Within transition-state theory on optB88-vdW//r2SCAN+rVV10, the reaction O-H* + Ru(dmpd)2 → O-Ru(dmpd)* + Hdmpd (Ru(dmpd)2 = bis(2,4-dimethylpentadienyl)ruthenium) at a full inhibitor layer of (dimethylamino)trimethylsilane (bound by SiMe3(NMe2) + H* → SiC3H9* + C2H7N; 2.8 per nm²), less one molecule per cell, on amorphous SiO2 with 4.1 OH per 100 Å² of surface (A = 1.45 nm², P = 10 Pa) (remark: not checked against measurements; one patch of a glass that a learned potential made; the slab has a lower form; with estimated vibrations) is found to have an Arrhenius activation energy at 250 °C, relative to the adsorbed state of 1.25 eV, a log10 of the first-order rate constant for reaction of the adsorbed species, in s⁻¹, at 250 °C of 1.9, a log10 kr (reverse reaction, kr in s⁻¹) at 250 °C of 9.3, a log10 k_des (k_des in s⁻¹) for the gaseous product at 250 °C of 12.5 and a log10 of the reactive sticking coefficient at 250 °C of -8.4.